DFT results

InGaSbAs (space group R3m, #160) by r²SCAN → volume 28.9 Å³/atom